DFT results

trigonal In3Ga5Te2Se2S4 (P3m1)
functional: r2SCAN+D3(BJ)-ATM
remark: doubtful: the cell and its end members may not have kept one structure
mixing energy relative to In4TeSeS2 and Ga4TeSeS2 in the P3m1 structure: 33.47 meV atom⁻¹

trigonal In5Ga3Te2Se2S4 (P3m1)
functional: PBE0
remark: doubtful: it includes the strain energy of another functional's geometry
mixing energy relative to In4TeSeS2 and Ga4TeSeS2 in the P3m1 structure: 17.06 meV atom⁻¹